First-principles data

Crystal, Space group, System, Theory, Change of the net moment by a vacancy [μB]
SrIn2Se4, #62, neutral In vacancy defect, r2SCAN+rVV10, 0.00
PdHfS2, #156, neutral S vacancy defect, r2SCAN+rVV10, 0.00
BaInAsTe, P21/c, neutral Te vacancy, r2SCAN+rVV10, 0.00
TiSnBO3N, P3, neutral N vacancy, r²SCAN, 1